DFT results

Sc5Pt2Te2 [Cmce] by r2SCAN => field gradient Vzz (Te) -4.18 ×10²¹ V/m², field gradient's asymmetry (Te) 0.78
Tl2Ba2USe6 [C2/m] by r2SCAN+rVV10 => electrons per atom (filled shells, Tl 6s) 1.9, band centre from the valence band top (filled shells, Tl 6s) -4.05 eV, electrons per atom (filled shells, Tl 6p) 1.0, electrons per atom (filled shells, Ba 5p) 6.0, band centre from the valence band top (filled shells, Ba 5p) -12.39 eV, electrons per atom (filled shells, U 6d) 2.9
C6H6CdN8O4 [C2/c] by r2SCAN+rVV10 => bulk over shear modulus 2.54, longitudinal sound speed 3.97 km/s, transverse sound speed 2.02 km/s, mean sound speed 2.26 km/s, Debye temperature 307 K, minimum lattice thermal conductivity 0.93 W/(m K)
Rb3CoF6 [P-1] by r2SCAN+U shifted to the HSE06 gap => refractive index at 589 nm (at 37° from b) 1.48, refractive index at 589 nm (at 39° from c) 1.49, refractive index at 589 nm (at 20° from a) 1.50
double perovskite NaLa2IrO6 by r2SCAN => largest spin moment within a sphere 0.82 μB, best other order less best altermagnet -11 meV per magnetic atom
Mo2FeGaN [P4/mmm] by r2SCAN => interband ε2 (0.5 eV) 76, interband ε2 (0.75 eV) 46, interband ε2 (1 eV) 29, interband ε2 (1.25 eV) 26, interband ε2 (1.5 eV) 29, interband ε2 (2 eV) 28
Cs2SnTe4 [Pnma] by r2SCAN+rVV10 => hole mass (along c) 0.56 m_e, hole mass (along a) 3.2 m_e, hole mass (along b) 4.6 m_e
TlAg2AlF6 [R-3] by r2SCAN => field gradient Vzz (Tl) 4.79 ×10²¹ V/m², field gradient's asymmetry (Tl) 0.00, field gradient Vzz (Ag) 7.65 ×10²¹ V/m², field gradient's asymmetry (Ag) 0.00, field gradient Vzz (Al) 0.075 ×10²¹ V/m², field gradient's asymmetry (Al) 0.00